Formula, Symmetry, Method, Result
Rb3CaHg2Br9, P-3m1, r²SCAN+rVV10, nearest-neighbour Hg–Br distance 2.76 Å; nearest-neighbour Ca–Br distance 2.81 Å; nearest-neighbour Rb–Br distance 3.89 Å
monoclinic copper scandium chloride (CuScCl4), #15, r²SCAN+rVV10, nearest-neighbour Cu–Cl distance 2.14 Å; nearest-neighbour Sc–Cl distance 2.44 Å